First-principles data

wolframite NbInO4, Cr dopant on an In site, 1 in every 4 substituted by vdW-DF2 -> total spin moment per cell 3 μB, maximum spin magnetic moment on a single atom 2.737 μB
ZrAg3NaSe4 [P-43m, cubic], neutral Se-on-Ag antisite defect, calculated in a cell of 36 atoms by PBEsol -> total spin moment per cell 0.998 μB, maximum spin magnetic moment on a single atom 0.208 μB